{"compound": "unmodified silver (111)", "system": "ordered monolayer of the carboxylic acid C12H24O2 (R-COOH → RCOO* + ½ H2, R = undecyl), surface density 4.63 molecules per nm², 1 in each cell", "method": "BEEF-vdW on rev-vdW-DF2 geometries", "remark": "this kind of calculation missed its lab check; such changes were mostly too negative", "overlayer-induced change in work function ΔW [eV]": -0.28}
{"compound": "H-terminated diamond(111), with one H on each top C atom", "system": "ordered monolayer of the alkyne C6H10 (C-H* + R-C≡CH → C-CH=CHR*, R = butyl), surface density 4.56 molecules per nm², 1 in each cell", "method": "r2SCAN+rVV10 on rev-vdW-DF2 geometries", "remark": "this kind of calculation missed its lab check; such changes were mostly too negative", "work function change upon coating (vacuum level shift, no band bending) [eV]": -0.45}
{"compound": "pristine (-111) facet of monoclinic-phase ZrO2", "system": "ordered monolayer of the thiol C4H10S (R-SH → RS* + H*, R = butyl, H* on a surface anion), surface density 4.51 molecules per nm², 2 in each cell", "method": "r2SCAN+rVV10 on rev-vdW-DF2 geometries", "remark": "this kind of calculation missed its lab check; such changes were mostly too negative; protons moved, so the layer isn't quite the equation's product", "work function change upon coating (vacuum level shift, no band bending) [eV]": -1.38}
{"compound": "unmodified platinum (111)", "system": "ordered monolayer of the amine C18H39N (R-NH2 → RNH2*, R = octadecyl), surface density 3.75 molecules per nm², 1 in each cell", "method": "rev-vdW-DF2", "remark": "this kind of calculation missed its lab check; such changes were mostly too negative", "overlayer-induced change in work function ΔW [eV]": -3.16}
{"compound": "unmodified copper (110)", "system": "ordered monolayer of the thiol C18H38S (R-SH → RS* + ½ H2, R = octadecyl), surface density 4.46 molecules per nm², 2 in each cell", "method": "r2SCAN+rVV10 on rev-vdW-DF2 geometries", "remark": "this kind of calculation missed its lab check; without the metal adatoms that real thiolates bind; such changes were mostly too negative; a thicker slab binds a little more weakly", "overlayer-induced change in work function ΔW [eV]": -0.60}
{"compound": "bare (10-10)-oriented AlN surface", "system": "ordered monolayer of the phosphonic acid C11H25O3P (R-PO(OH)2 → RPO3H* + H*, R = undecyl, H* on a surface anion), surface density 4.32 molecules per nm², 2 in each cell", "method": "rev-vdW-DF2", "remark": "this kind of calculation missed its lab check; such changes were mostly too negative; protons moved, so the layer isn't quite the equation's product; the molecules pull a cation off the surface, and may etch it", "work function change upon coating (vacuum level shift, no band bending) [eV]": -0.71}
{"compound": "OH-terminated 4H-SiC(0001), one OH per outermost Si atom", "system": "ordered monolayer of the silanetriol C11H24O3Si (O-H* + R-Si(OH)3 → O-Si(OH)2R* + H2O, R = undec-10-enyl), surface density 4.07 molecules per nm², 1 in each cell", "method": "BEEF-vdW on rev-vdW-DF2 geometries", "remark": "this kind of calculation missed its lab check; on the hexagonally stacked one of this polytype's two terraces; such changes were mostly too negative; the silanes aren't cross-linked; the uncoated slab has two close forms, which differ in work function", "work function change upon coating (vacuum level shift, no band bending) [eV]": 1.23}
{"compound": "pristine (001) facet of monoclinic-phase WO3", "system": "ordered monolayer of the thiol C6HF5S (R-SH → RS* + H*, R = pentafluorophenyl, H* on a surface anion), surface density 1.84 molecules per nm², 1 in each cell", "method": "rev-vdW-DF2", "remark": "this kind of calculation missed its lab check; such changes were mostly too negative; protons moved, so the layer isn't quite the equation's product", "work function change upon coating (vacuum level shift, no band bending) [eV]": -0.43}
{"compound": "adsorbate-free θ-phase TaN(0001) with Ta as the top layer", "system": "ordered monolayer of the thiol C6H6S (R-SH → RS* + ½ H2, R = phenyl), surface density 4.48 molecules per nm², 2 in each cell", "method": "rev-vdW-DF2", "remark": "this kind of calculation missed its lab check; such changes were mostly too negative; a ring has leant over, and binds through its carbons", "overlayer-induced change in work function ΔW [eV]": -2.21}
{"compound": "bare tetragonal SrTiO3(001), SrO-ended", "system": "ordered monolayer of C6H6O (R-OH → RO* + H*, R = phenyl, H* on a surface anion), surface density 2.2 molecules per nm², 2 in each cell", "method": "r2SCAN+rVV10 on rev-vdW-DF2 geometries", "remark": "this kind of calculation missed its lab check; such changes were mostly too negative", "work function change upon coating (vacuum level shift, no band bending) [eV]": 1.83}
{"compound": "unmodified tantalum (110)", "system": "ordered monolayer of the carboxylic acid C12H24O2 (R-COOH → RCOO* + ½ H2, R = undecyl), surface density 4.35 molecules per nm², 1 in each cell", "method": "optB88-vdW on rev-vdW-DF2 geometries", "remark": "this kind of calculation missed its lab check; such changes were mostly too negative; noisy by about 0.05 eV; a carboxylate has bent over, and binds through its carbon too", "overlayer-induced change in work function ΔW [eV]": -1.46}
{"compound": "unmodified cobalt (0001)", "system": "ordered monolayer of the thiol C11H22S (R-SH → RS* + ½ H2, R = undec-10-enyl), surface density 4.76 molecules per nm², 1 in each cell", "method": "optB88-vdW on rev-vdW-DF2 geometries", "remark": "this kind of calculation missed its lab check; such changes were mostly too negative; noisy by about 0.05 eV", "overlayer-induced change in work function ΔW [eV]": -1.44}